| Crystal | Space group | Theory | Directionally averaged Drude plasma energy [eV] |
|---|---|---|---|
| θ-CuAl2 | I4/mcm | r2SCAN+rVV10, from the Fermi surface | 8.57 |
| Ca3P | Pnma | r2SCAN, from the Fermi surface | 1.03 |
| tetragonal NbGeSb | P4/nmm | PBEsol, from the Fermi surface | 2.21 |
| anti-CdI2-type Ta2C | - | r2SCAN+rVV10, from the Fermi surface | 3.93 |
| trigonal BaMg2RhH8 | P-3m1 | r2SCAN+rVV10, from the Fermi surface | 2.98 |
| monoclinic Fe6CN2 | C2/m | r2SCAN, from the Fermi surface | 2.63 |
| tetragonal YZn12 | I4/mmm | r2SCAN+rVV10, from the Fermi surface | 5.89 |
| rhombohedral NaCu4P2 | R-3m | r2SCAN+rVV10, from the Fermi surface | 4.31 |
| orthorhombic YRh3Si2 | Imma | r2SCAN+rVV10, from the Fermi surface | 2.71 |
| tetragonal LuCoC | P42/mmc | r2SCAN+rVV10, from the Fermi surface | 2.64 |
| tetragonal Y5Ir2Bi | I4/mcm | r2SCAN, from the Fermi surface | 2.21 |
| Chevrel-phase CuMo3S4 | P-1 | r2SCAN+rVV10, from the Fermi surface | 1.82 |
| orthorhombic Ta7B4C4 | Immm | r2SCAN+rVV10, from the Fermi surface | 3.98 |
| Ta3VBC3 | Cmcm | PBEsol, from the Fermi surface | 4.75 |
| Ca4Tl3H2 | I4/mmm | r2SCAN+rVV10, from the Fermi surface | 4.89 |
| hexagonal Ba3Pt2Bi2I | P63/mmc | r2SCAN+rVV10, from the Fermi surface | 2.50 |
| La2Cu2I | P-6m2 | r2SCAN+rVV10, from the Fermi surface | 2.62 |
| YRhP | Pnma | r2SCAN, from the Fermi surface | 2.90 |
| hexagonal Mg2In | P-62m | r2SCAN, from the Fermi surface | 6.11 |
| tetragonal YRh4Si2 | P42/mnm | r2SCAN+rVV10, from the Fermi surface | 3.79 |
| Nb4VTe4 | I4/m | r2SCAN, from the Fermi surface | 1.34 |
| tetragonal Pa3Ir | I-42m | r2SCAN, from the Fermi surface | 2.04 |
| orthorhombic NbW | Cmmm | r2SCAN, from the Fermi surface | 7.06 |
| orthorhombic LiLaGe2 | Pnma | r2SCAN+rVV10, from the Fermi surface | 2.05 |
| orthorhombic LaIrSi2 | Cmcm | r2SCAN, from the Fermi surface | 4.51 |
| NiAlSi2 | P3m1 | r2SCAN, from the Fermi surface | 4.18 |
| tetragonal Ti2Au3Cd2 | I4/mmm | r2SCAN+rVV10, from the Fermi surface | 4.63 |
| orthorhombic Y3Co3Si7 | Amm2 | r2SCAN, from the Fermi surface | 3.43 |
| monoclinic Ni4B3 | C2/c | r2SCAN, from the Fermi surface | 2.97 |
| tetragonal Ba3Ir2B2 | I4/mcm | r2SCAN, from the Fermi surface | 2.31 |
| rhombohedral ZrTi6Nb | R3m | r2SCAN, from the Fermi surface | 3.10 |
| tetragonal Mn3GeN | I4/mcm | r2SCAN, from the Fermi surface | 3.29 |